{"formula": "RuCpEt(CO)2 adsorbed on Ru(0001), with a quarter layer of O in hcp hollows (2×2)", "case": "molecular adsorption, coverage 0.99 nm⁻²", "xc": "r²SCAN+rVV10", "remark": "at best metastable, as a reacted form is lower in r2SCAN+rVV10", "Q_Bader(adsorbate), net [e]": -0.65, "adsorbate-induced work function change [eV]": -1.23}